Calculated properties

| Compound | Space group | Case | Theory | Remark | Result |
|---|---|---|---|---|---|
| molybdenum phosphide | P-6m2, #187 | vacancy-mediated migration of chromium, on the Mo sublattice, in a pair with one Mo vacancy | optB86b-vdW on r2SCAN geometries | not checked against measurements; activation energies built on it missed their lab check | activation energy for migration within the (001) plane 3.93 eV; E_m (3D), upper bound 5.40 eV; highest saddle-point energy for solute jumps, relative to the most stable solute–vacancy pair 2.53 eV |
| MoSi2 | I4/mmm | Si vacancy | r²SCAN | this method missed its lab check on diffusion in compounds | in-plane migration energy E_m (⊥ c) 0.57 eV; E_m along c 1.28 eV |